Computed values

Calculations on a Si dangling bond (backed by three N) with added SH near the interface of Si3N4 on the polar faces of GaN (5.1 Å into the amorphous Si3N4 from interface 2, the N face, (000-1), of GaN against Si3N4) with HISS (remark: one site in one model; a metastable level in HSE06; a lower structure may be missing; the defect moves or rebonds away from this site; the carrier is trapped on other atoms nearby; the same calculation in HSE06 missed its lab check) yield a thermodynamic charge transition level ε(+1/0) referenced to the GaN valence band maximum of 1.50 eV.
Calculations on N vacancy close to the GaN(1-100)/SiO2 interface (in GaN, 1.7 Å from interface 1, bonded to 4 Ga atoms) with HSE06 (remark: one site in one model; the defect moves or rebonds away from this site; includes a wider rearrangement of the stack; its rebonding leaves an atom further out short of a bond; this method missed its lab check) yield a thermodynamic charge transition level ε(+3/+2) referenced to the GaN valence band maximum of 0.04 eV, an E_C − E_t (+3/+2, GaN) of 3.17 eV, an E(+3/+2) − E_V, with E_V of amorphous SiO2 of 0.93 eV and a depth of the (+3/+2) defect level below the conduction band edge of amorphous SiO2 of 6.54 eV.
Calculations on Si on Ga's site with added H near the interface of pseudomorphic Al0.25Ga0.75N on GaN(0001) (in the GaN, 3.6 Å away from interface 1 with Al0.25Ga0.75N, gallium face (0001)) with HSE06 (remark: one site in one model; one charge is only metastable; the passivant doesn't stay bonded at the defect; this method missed its lab check) yield a thermodynamic charge transition level ε(+2/+1) referenced to the GaN valence band maximum of 3.46 eV.
Calculations on O on N's site with added H near the interface of Al2O3 on GaN(0001) (6.2 Å into the GaN from interface 2, the N face, (000-1), of GaN against Al2O3) with HISS (remark: one site in one model; a metastable level in HSE06; the passivant doesn't stay bonded at the defect; the same calculation in HSE06 missed its lab check) yield a thermodynamic charge transition level ε(+2/+1) referenced to the GaN valence band maximum of 3.80 eV and a thermodynamic charge transition level ε(+1/0) referenced to the GaN valence band maximum of 1.55 eV.